compound & space group & functional & remark & ΔEf [eV per atom] \\
\hline
ZnCd3Se3Te & Pm, no. 6 & r2SCAN+SOC & doubtful: it includes the strain energy of another functional's geometry & -0.72 \\
TiCu4Al3 & P4/mmm & hybrid DFT (HSE06) & - & -0.24 \\
RuWV4 & P4/mmm, no. 123 & DFT-PBEsol & - & -0.22 \\
VTiSi2C4 & Pm, no. 6 & DFT (LDA) & - & 0.02 \\
Ti6N & Cmmm & MS-PBEl & - & -0.52 \\
InIr2Hf & Fm-3m, no. 225 & hybrid DFT (HSE06) & doubtful: it includes the strain energy of another functional's geometry & -0.77 \\
AgSnGe & F-43m, no. 216 & DFT (r2SCAN) & - & 0.28 \\
Ba3CaS4 & P4/mmm & DFT (r2SCAN) & - & -2.39 \\